Within PET-MAD-S 1.6 (machine-learned potential), La2Rh2Ag in P2/m (-2.4% biaxial strain in the (001) plane) is found to have a volume per atom of 22.6 Å³ per atom.

Within PET-OMAD-S (machine-learned potential), MgZr2Rh in P4mm (+0.5% uniaxial strain along [110]) is found to have a volume per atom of 19.2 Å³ per atom.

Within r2SCAN+rVV10, tetragonal SrCo2Ge2 in I4/mmm, No. 139 is found to have a volume per atom of 17.2 Å³ per atom.

Within r²SCAN, monoclinic Na2LaScSeS3 in Pm, No. 6 is found to have a volume per atom of 23.6 Å³ per atom.